Calculated properties

## MnSc3Mg2S8 (space group R-3m), under 1 GPa
rMS-RPBEl results
average DOS within approximately ±0.4 eV of the Fermi level: 0.141 states/eV per atom
spin polarisation near the Fermi level: 99.82 %
maximum local spin moment: 3.773 Bohr magnetons

## Mn4TaTi3 (space group Fmmm)
HSE06 results
average DOS within approximately ±0.4 eV of the Fermi level: 0.879 states/eV per atom

## Sn2Cu4La (space group I4/mcm)
HISS results
average DOS within approximately ±0.4 eV of the Fermi level: 0.210 states/eV per atom

## Zr2TiCo2Si3 (space group Cmc21)
r2SCAN+rVV10 results
average DOS within approximately ±0.4 eV of the Fermi level: 0.727 states/eV per atom

## C14 Cr2Ti (space group P6_3/mmc), -1% isotropic strain within the (0001) plane
optB88-vdW results
average DOS within approximately ±0.4 eV of the Fermi level: 0.843 states/eV per atom

## Sc3P2Bi (space group P6_3/mmc), -4.5% [0001] uniaxial strain, lateral dimensions fixed
TM results
remark: doubtful: the average over energy may be far from the value at the Fermi level itself, and can even change the other way
average DOS within approximately ±0.4 eV of the Fermi level: 0.360 states/eV per atom

## Ni5Co5Fe2 (space group C2/m), +1% equibiaxial strain in (010), other strain components zero
PBEsol results
average DOS within approximately ±0.4 eV of the Fermi level: 1.064 states/eV per atom
spin polarisation near the Fermi level: -59.01 %
maximum local spin moment: 2.687 Bohr magnetons
strain energy: 3.234 meV/atom
⟨σ∥⟩ (tension positive): 4.750 GPa

## Mo2RuNiSi2 (space group R3m)
r2SCAN results
average DOS within approximately ±0.4 eV of the Fermi level: 0.618 states/eV per atom
spin polarisation near the Fermi level: 42.02 %
maximum local spin moment: 1.142 Bohr magnetons

## V2MoWS8 (space group Pmm2), on the lattice of Ta2MoWS8
r2SCAN+D3(BJ) results
average DOS within approximately ±0.4 eV of the Fermi level: 0.481 states/eV per atom

## PtCo5Al6 (space group Cmmm)
BEEF-vdW results
average DOS within approximately ±0.4 eV of the Fermi level: 0.466 states/eV per atom
spin polarisation near the Fermi level: 31.88 %
maximum local spin moment: 0.466 Bohr magnetons

## WMoC (space group Pca21), +1.6% uniaxial strain along [001]
optB88-vdW results
average DOS within approximately ±0.4 eV of the Fermi level: 0.550 states/eV per atom
strain energy: 3.655 meV/atom
stress along the uniaxial loading direction (positive for tension): 5.781 GPa

## La5CaS8 (space group I-4)
PBEsol results
average DOS within approximately ±0.4 eV of the Fermi level: 0.522 states/eV per atom
GH: 40.10 GPa
modulus of elasticity (Hill average): 102.9 GPa
elastic stiffness coefficient c11: 145.5 GPa
elastic stiffness coefficient c12: 43.34 GPa
elastic stiffness coefficient c13: 48.84 GPa

## Sc2HfZr2Co2 (space group P1), +2% uniaxial strain along [100], other dimensions held
PBEsol results
remark: doubtful: the average over energy may be far from the value at the Fermi level itself, and can even change the other way
average DOS within approximately ±0.4 eV of the Fermi level: 1.148 states/eV per atom

## In3NiAg12 (space group P4/mmm), [001] axis strained uniaxially by -1.2%
r2SCAN results
average DOS within approximately ±0.4 eV of the Fermi level: 0.346 states/eV per atom
strain energy: 0.294 meV/atom
stress along the uniaxial loading direction (positive for tension): -0.407 GPa

## Zr5HfC6 (space group C2/m), +1.5% isotropic strain within the (100) plane
r2SCAN results
average DOS within approximately ±0.4 eV of the Fermi level: 0.140 states/eV per atom
strain energy: 9.108 meV/atom
⟨σ∥⟩ (tension positive): 7.381 GPa

## Pt6IrMn (space group I4/mmm)
MS0 results
average DOS within approximately ±0.4 eV of the Fermi level: 1.011 states/eV per atom
maximum local spin moment: 4.164 Bohr magnetons

## Ti2CaO4 (space group Cmcm), under +4.5% shear between [100] and [001]
PBEsol results
average DOS within approximately ±0.4 eV of the Fermi level: 0.422 states/eV per atom
strain energy: 6.489 meV/atom
shear stress σs: 4.374 GPa

## Ag2LiPt9 (space group P-3m1)
r2SCAN results
average DOS within approximately ±0.4 eV of the Fermi level: 0.733 states/eV per atom

## PdPt2Ca3Sr (space group R-3m), R-3m ordering, 25% unlike pairs
HSE06 results
average DOS within approximately ±0.4 eV of the Fermi level: 0.275 states/eV per atom

## Co2YSi2 (space group Fmmm), in the UCo2Si2 lattice
LDA results
average DOS within approximately ±0.4 eV of the Fermi level: 0.638 states/eV per atom

## TiNi (space group P-3), +1% [0001] uniaxial strain, lateral dimensions fixed
HSE06 results
average DOS within approximately ±0.4 eV of the Fermi level: 0.676 states/eV per atom
strain energy: 0.801 meV/atom
stress along the uniaxial loading direction (positive for tension): 1.972 GPa

## Mo2NbTiN4 (space group P-3m1), in the HfNbMo2N4 lattice
PBEsol results
remark: doubtful: the average over energy may be far from the value at the Fermi level itself, and can even change the other way
average DOS within approximately ±0.4 eV of the Fermi level: 0.555 states/eV per atom

## Nb3Co2Rh (space group Cm), at 12 GPa
MS2 results
average DOS within approximately ±0.4 eV of the Fermi level: 0.981 states/eV per atom

## Zn8Au3 (space group C2/m)
HSE06 results
average DOS within approximately ±0.4 eV of the Fermi level: 0.181 states/eV per atom

## Al2CuIr4Mn (space group P4/mmm)
GAM results
average DOS within approximately ±0.4 eV of the Fermi level: 0.664 states/eV per atom
maximum local spin moment: 3.655 Bohr magnetons

## AgAlSe2 (space group Amm2)
PBEsol results
average DOS within approximately ±0.4 eV of the Fermi level: 0.176 states/eV per atom

## Ga2Te3 (space group Fddd), in the Sc2Te3 lattice
r2SCAN results
average DOS within approximately ±0.4 eV of the Fermi level: 0.343 states/eV per atom

## Al2CuO4 spinel, [111] axis strained uniaxially by -1%
r2SCAN results
remark: doubtful: the cells may be in different spin or electronic states, so their differences needn't come from the stated change
average DOS within approximately ±0.4 eV of the Fermi level: 0.343 states/eV per atom
spin polarisation near the Fermi level: -92.88 %
maximum local spin moment: 0.698 Bohr magnetons

## In3S4 (space group Fd-3m)
LDA (VWN) results
average DOS within approximately ±0.4 eV of the Fermi level: 0.331 states/eV per atom

## PtTi2SiGe (space group Pmc2_1)
r2SCAN+SOC results
average DOS within approximately ±0.4 eV of the Fermi level: 0.603 states/eV per atom

## Pt5Ni3Si4 (space group C2)
LAK results
average DOS within approximately ±0.4 eV of the Fermi level: 0.365 states/eV per atom

## InSb2Se4 (space group Cm), R3m configuration
optB88-vdW results
average DOS within approximately ±0.4 eV of the Fermi level: 0.378 states/eV per atom